First-principles data

hexagonal Cu₄Hf₃Sn₂ [P6̄2m, no. 189] | DFT-r2SCAN | mean interband ε2 from 800 to 2500 nm 27
MgAg2Zn2 [P4/mbm] | DFT-r2SCAN | states at the Fermi level 0.20 per eV per atom
monoclinic CoMgO₂ [P2₁/m, no. 11] | r²SCAN+U | mean electron mass 12.00 electron masses
cubic Al₂MnV [F4̄3m, no. 216] | DFT-r2SCAN | mean Bader charge (V) 0.30 e | mean Bader charge (Mn) -0.75 e | mean Bader charge (Al) 0.22 e
cubic CHoRh₃ [Pm3̄m, no. 221] | DFT-r2SCAN | colour CIELAB (L*) 79 | colour CIELAB (a*) -6 | colour CIELAB (b*) 0.00 | colour CIELAB (C*) 6
orthorhombic Si₆Ta₂W [C222, no. 21] | DFT-r2SCAN | colour CIELAB (L*) 77 | colour CIELAB (a*) 0.00 | colour CIELAB (b*) -2 | colour CIELAB (C*) 2
orthorhombic AsPRu [Pmn2₁, no. 31] | r²SCAN+SOC | valence spin splitting 50 meV | conduction spin splitting 37 meV
hexagonal ErHg₂ [P6/mmm, no. 191] | DFT-r2SCAN | colour CIELAB (L*) 78 | colour CIELAB (a*) 2 | colour CIELAB (b*) 7 | colour CIELAB (C*) 7